orthorhombic rhenium molybdenum oxide (Re3MoO12) in Pmmm, Ta on the Re site (site 1 of 2), 1/6 substitution / PET-MAD-S 1.6 (machine-learned potential) / substitution energy: -3.76 eV
tetragonal IrRh3 intermetallic in I4/mmm, (100)-oriented surface, 5.7 Å thick film / MS-B86bl / average DOS within approximately ±0.2 eV of the Fermi level: 1.400 states/eV per atom
Ba2PrSbO6 in R-3 / PBEsol+U / maximum site-projected spin moment: 1.890 μ_B
tetragonal iridium nickel oxide (IrNiO4) in I4_1md / PBEsol+DMFT / largest long-lived d-shell local moment in the paramagnetic state: 0.814 μ_B / largest instantaneous d-shell magnetic moment: 1.405 μ_B